Task: estimate the AMSET (on r²SCAN's bands) result for orthorhombic GeS2 (space group Fdd2).
Answer: mobility of electrons in the photodiode 10.5 cm²/(V s) and mobility of holes in the photodiode 1.5 cm²/(V s)

Task: estimate the r²SCAN result for PdBa2Ge3 (space group Fmmm).
Answer: least Grüneisen parameter of a zone-centre line above 50 cm⁻¹ -1.63, highest zone-centre line's Grüneisen parameter 2.06, highest zone-centre line's slope with pressure 8.46 cm⁻¹ per GPa, highest vibration at Γ, without the longitudinal shift 218 cm⁻¹, highest Raman-active line's slope with pressure 7.57 cm⁻¹ per GPa and bulk modulus under hydrostatic pressure 53 GPa

Task: estimate the the Boltzmann equation for a metal (r²SCAN, scaled by Ziman's formula, with PBEsol's spin-orbit correction) result for V4W3Al (space group Pmmm).
Answer: phonon-limited resistivity at 77 K by Ziman's formula in r2SCAN, with any correction for spin-orbit coupling 3.54 μΩ cm

Q: What does HSE give for Al2K2Te3S (space group C2)?
A: The computed least direct gap is 3.38 eV.

Q: What does r²SCAN give for the (11-23) facet of Ga4CdSb4Se (space group R3m)?
A: The surface energy is 0.63 J/m2.

Task: estimate the r²SCAN+rVV10 result for vanadium ditelluride (VTe2) (space group P-6m2) (remark: the magnetic order is undecided).
Answer: largest atomic moment 1.26 μB, magnetisation 0.00 T, size of the spin polarisation at Fermi level 4 % and lead of parallel spins over the best other order -4 meV per magnetic atom

Q: What does r²SCAN give for the (001) surface of Cs4BaI5 (space group I4/m)?
A: The surface energy is 0.09 J/m2.

Task: estimate the GGA-PBEsol result for InAlO3 (space group P63/mmc) (temperature: 300, grain: 20).
Answer: lattice thermal conductivity along c at 300 K by the Boltzmann equation in PBEsol 24.93 W/(m K)